DFT results

| Formula | Space group | System | Theory | Remark | Result |
|---|---|---|---|---|---|
| orthorhombic RuB2 | - | (1 0 0) facet, slab thickness = 7.1 Å | r2SCAN | - | density of states within about 0.2 eV of the Fermi level 0.289 states/eV per atom |
| c-BAs | - | S at the As position (SAs), 1 out of 16 | PBE+D3(BJ) | doubtful: it includes the strain energy of another functional's geometry | substitution energy 1.14 eV |
| NbMoSe4 | P-6m2, hexagonal | Bi at the Se position (BiSe) (next to 3 Mo), doped with 25% bismuth | LDA | - | density of states within about 0.4 eV of the Fermi level 0.697 states/eV per atom |
| PtSn4 | Ccce | - | PBEsol | - | energy of formation -0.33 eV/atom |
| TaMoCN | P-6m2 | (11-20) surface, 10.8 Å film | r2SCAN | - | work function 3.29 eV |
| tetragonal perovskite KNbO3 | - | neutral missing K atom (VK), 30-site supercell | r2SCAN | - | mean outward shift of the defect site's first shell of neighbours 0.029 Å; largest shift of a host atom 0.055 Å |
| GeSi4C | Imm2, orthorhombic | (0 1 0) facet, slab thickness = 7.3 Å | r2SCAN | - | work function 4.85 eV |
| ordered PtS0.5Se1.5 | Pm, monoclinic | - | r2SCAN+rVV10 | - | density of states within about 0.2 eV of the Fermi level 0.076 states/eV per atom |
| ordered Si0.5Sn0.375Ge0.125 | P-43m, cubic | - | r2SCAN | - | density of states within about 0.4 eV of the Fermi level 0.019 states/eV per atom |
| CoCu | R-3m, rhombohedral | - | r2SCAN | - | calculated band gap 0.00 eV |
| K2MgZnF6 | Fm-3m, cubic | - | SevenNet-l3i5 (machine-learned potential) | - | shear modulus (Hill average) 37.30 GPa; Young's modulus (Hill average) 95.00 GPa; highest zone-centre vibration of the computed cell 492.9 cm⁻¹; Poisson's ratio (Hill average) 0.273; longitudinal speed of sound in a polycrystal 5.917 km/s; transverse speed of sound in a polycrystal 3.304 km/s |
| TlAlPAs | Pm | (010) surface, 18.7 Å film | HSE06+D3(BJ) | - | calculated smallest direct gap 1.225 eV |